DFT results

Crystal  Symmetry  Case  Method  Result
SrPb2Bi  P4/mmm  +1.6% biaxial strain in the (110) plane  GGA-PBEsol  a-axis length 4.910 Å; length of lattice vector c 5.188 Å; ρ 9.441 g cm⁻³; ⟨d$_{NN}$⟩ 3.428 Å; minimum first-shell distance around Sr 3.428 Å; longest Sr bond length in the first coordination shell 3.572 Å
LiCd$_2$InTeSe$_3$  Cm  -  r²SCAN  directionally averaged hole effective mass (harmonic mean) 0.387 mₑ; Γ-point frequency of the computational cell's topmost phonon branch 326.3 cm-1; ΔH$_{mix}$ relative to LiCd$_2$InTe$_4$ (I-42m) and LiCd$_2$InSe$_4$ (I-42m) 7.480 meV atom⁻¹